Calculated properties

| crystal | symmetry | case | functional | DOS near E_F (about ±0.4 eV) [states/eV per atom] |
|---|---|---|---|---|
| tetragonal Al4PtSi | P4/mmm | Cu replacing Si, substitution level 1/4 | r2SCAN | 0.240 |